V2Te3 in C2/m, no. 12, 2D sheet, 1 layer; rVV10; DOS within ~0.2 eV of EF 0.630 states/eV per atom
Zr2TaNbTe8 in P-3m1, neutral Te vacancy (site 3 of 4), 36-atom cell, from the pure elements; rVV10 (remark: doubtful: a reported test of magnetic order or of stability may not show what is said of it); ΔEf 2.38 eV
MgCu2GeSe4 in I-42m, no. 121, (100)-oriented surface, 5.7 Å film; DFT (PBEsol); ionization potential 5.37 eV
CrMn2Si in Fm-3m, Ti substituting for Mn, 1 in 16; DFT (PBEsol); substitution energy 0.62 eV
ZrNb2C2, (100) slab, about 10 Å thick (on the ordered crystal's own axes); DFT (PBEsol); electron work function 3.51 eV
RbK2OsO4 in I-4m2, no. 119, (100)-oriented surface, 15.8 Å film; WC; magnetic moment 0.12 Bohr magnetons per atom
CaLa2Cu4Si4 in Immm, no. 71, neutral lanthanum monovacancy, 33-atom cell; MS-B86bl; DOS within ~0.4 eV of EF 0.459 states/eV per atom
InGa3PAs3 in P1, (010) surface, 6.0 Å film; HSE06 hybrid DFT; conduction band minimum below the vacuum level 4.54 eV